DFT (PBEsol) gives Co3Fe2Ge (space group P-3m1, #164) a lowest optical phonon at the zone centre (negative if imaginary) of 157.4 cm⁻¹.

PET-OMat-S (machine-learned potential) gives La2Ir3Ga (space group R-3m) a lowest optical phonon at the zone centre (negative if imaginary) of 58.95 cm⁻¹.

r2SCAN meta-GGA gives epsilon-FeSi-type nickel monosilicide ([001] axis strained uniaxially by +1.2%) a lowest optical phonon at the zone centre (negative if imaginary) of 110.0 cm⁻¹.

MEAM (force field) gives Al3Fe4 (space group I4/mmm, #139) ([001] axis strained by +4.5%, remaining dimensions unchanged) a lowest optical phonon at the zone centre (negative if imaginary) of 95.69 cm⁻¹.

r2SCAN meta-GGA predicts that Ba3HfZrTiO9 (space group P3m1) (-1% biaxial strain in the (0001) plane) has a lowest optical phonon at the zone centre (negative if imaginary) of 89.54 cm⁻¹.

HSE06 hybrid DFT predicts that 4H-Ag (space group P63/mmc) (+2% biaxial strain in the (0001) plane) has a lowest optical phonon at the zone centre (negative if imaginary) of 47.58 cm⁻¹.

PET-OMat-S (machine-learned potential) gives Mn2Zr (space group I4/mmm, #139) (in the VMn2 lattice) a lowest optical phonon at the zone centre (negative if imaginary) of 240.5 cm⁻¹.

DFT (PBEsol) predicts that SbGa2Al2N5 (space group R3m, #160) has a lowest optical phonon at the zone centre (negative if imaginary) of 27.02 cm⁻¹.

PET-MAD-S 1.6+D3(BJ) (machine-learned potential) predicts that Mo2W2Se7S (space group Cm) (-1.5% uniaxial strain along [001], other dimensions held) has a lowest optical phonon at the zone centre (negative if imaginary) of 19.66 cm⁻¹.

r2SCAN meta-GGA predicts that CrWN (space group P4/nmm, #129) has a lowest optical phonon at the zone centre (negative if imaginary) of 97.40 cm⁻¹.

r2SCAN meta-GGA gives MgBa2S2I2 (space group I4/mmm, #139) a lowest optical phonon at the zone centre (negative if imaginary) of 53.87 cm⁻¹, a mean electronic relative permittivity of 4.354, a long-wavelength refractive index (mean over directions) of 2.087 and a birefringence (extraordinary less ordinary index) of 0.012.

PET-OMat-S (machine-learned potential) gives GaInNa2Te4 (space group I-42m, #121) a lowest optical phonon at the zone centre (negative if imaginary) of 38.10 cm⁻¹.